a Si DB backed by three C atoms near the 4H-SiC(1-100)/SiO2 interface (0.4 Å into the 4H-SiC from interface 2) was studied in TASK (remark: one site in one model; a nearby site is lower; a lower state of another sort isn't counted; the same calculation in HSE06 failed its lab check), where its transition level above valence band of 4H-SiC (+1/0) equals 2.33 eV and its transition level above valence band of 4H-SiC (0/-1) equals 2.73 eV.